First-principles data

TiMoN<sub>2</sub> [P6<sub>3</sub>/mmc, #194]
functional: DFT-PBEsol
ΔH<sub>f</sub>: -1.2 eV per atom

Zr<sub>2</sub>SeS [P-3m1, #164]
functional: r2SCAN+rVV10
ΔH<sub>f</sub>: -1.7 eV per atom

Sr<sub>2</sub>LaO<sub>3</sub>F [P4/nmm, #129]
functional: DFT (r2SCAN)
ΔH<sub>f</sub>: -3.3 eV per atom

In<sub>3</sub>GaSb<sub>4</sub> [I-42m, #121]
functional: DFT (r2SCAN)
ΔH<sub>f</sub>: -0.2 eV per atom

BaV2SnO6 [P4/mmm]
functional: DFT-PBEsol
remark: doubtful
ΔH<sub>f</sub>: -2.4 eV per atom

Cu<sub>2</sub>HgAl<sub>2</sub>S<sub>5</sub> [Cc, #9]
functional: DFT (r2SCAN)
remark: doubtful: it includes the strain energy of another functional's geometry
ΔH<sub>f</sub>: -0.8 eV per atom

tetragonal CaMoSe4 [I4_1/a, tetragonal]
functional: DFT (r2SCAN)
ΔH<sub>f</sub>: -0.8 eV per atom

Zr<sub>2</sub>TiCN<sub>2</sub> [P3m1, #156]
functional: DFT (r2SCAN)
ΔH<sub>f</sub>: -1.7 eV per atom

ZrTi<sub>3</sub>Pt<sub>4</sub>In<sub>2</sub>Sb<sub>2</sub> [C2, #5]
functional: r2SCAN+rVV10
remark: doubtful: it includes the strain energy of another functional's geometry
ΔH<sub>f</sub>: -0.9 eV per atom

ZrVMoGa<sub>4</sub> [I-4m2, #119]
functional: LDA+SOC
ΔH<sub>f</sub>: -0.4 eV per atom

BaTaCoO6 [P312]
functional: DFT (LDA)
remark: doubtful: it includes the strain energy of another functional's geometry
ΔH<sub>f</sub>: -2.3 eV per atom

AgZnNbO<sub>4</sub> [I-4, #82]
functional: hybrid DFT (HSE06)
ΔH<sub>f</sub>: -1.8 eV per atom

Ba3Ag2P4 [C2/m]
functional: DFT (r2SCAN)
ΔH<sub>f</sub>: -0.8 eV per atom

Cd<sub>6</sub>TiO<sub>8</sub> [Fm-3m, #225]
functional: SevenNet-0 (machine-learned potential)
ΔH<sub>f</sub>: -1.4 eV per atom

Rb<sub>2</sub>CdPbTe<sub>4</sub> [I-42m, #121]
functional: DFT-PBEsol
ΔH<sub>f</sub>: -0.5 eV per atom

ErZr<sub>2</sub>Ga<sub>4</sub> [I4/mmm, #139]
functional: DFT (r2SCAN)
remark: doubtful: it includes the strain energy of another functional's geometry
ΔH<sub>f</sub>: -0.7 eV per atom